We ran MACE-MPA-0 (machine-learned potential) on orthorhombic CoIrTi in Imma, orthorhombic and found that its Debye characteristic temperature from elastic data is 363.5 K.

We ran DFT (PBEsol) on orthorhombic AuO3Ra2 in Immm, orthorhombic and found that its Debye characteristic temperature from elastic data is 228.3 K.

When monoclinic Al3Cu7 in C2/m, monoclinic is calculated with DFT (PBEsol), the Debye characteristic temperature from elastic data is 377.2 K.

We ran DFT (PBEsol) on monoclinic Pd3Ta in P2_1/m, monoclinic and found that its Debye characteristic temperature from elastic data is 348.2 K.